DFT results

We ran HSE on a 2D slab of ScSbSeTe2 (isotropic in-plane strain of +1%) (remark: doubtful) and found that its E_vac − E_VBM is 5.62 eV.